DFT results

HfO2(-111) (monoclinic, fluorinated, 18.3 F/nm²), one impact of a neutral 25 eV Ar atom, incident at 55° from the normal, on a line that passes 1.85 Å from F 1.2 Å above the top and 0.91 Å from F 0.9 Å above the top, slab at 0 K, at the moment of the greatest force on the projectile by RPBE on r2SCAN geometries (remark: not checked against measurements; one trajectory, not a mean) => E_pot relative to the resting slab plus the isolated projectile 12.06 eV